At the level of a mean-field microkinetic model on r²SCAN+rVV10//rev-vdW-DF2 (worse than guessing on published processes), Ir thermal ALD on Ir(211) with Ir(C<sub>2</sub>H<sub>4</sub>)<sub>2</sub>(acac) as precursor and H<sub>2</sub>O as co-reactant (doses: 10 Pa for 2 s then 100 Pa for 10 s, with 5 s purges, acac: acetylacetonate) (remark: this model missed its lab check; every site acts as a step edge in the model; the model has no sink for the precursor's carbon, so any that stays limits growth; no sign that the precursor is stable) shows a highest temperature of the ALD window (scanned from 50 to 400 °C) of 400 °C.

According to a mean-field microkinetic model on r²SCAN+rVV10//rev-vdW-DF2 (worse than guessing on published processes), plasma-free ALD of Rh metal on Rh(211) with [RhCl(PF3)2]2 and NH3 (doses: 10 Pa for 2 s then 100 Pa for 10 s, with 5 s purges) (remark: this model missed its lab check; every site acts as a step edge in the model; the slab's lower magnetic state isn't used) has a highest temperature of the ALD window (scanned from 50 to 400 °C) of 275 °C.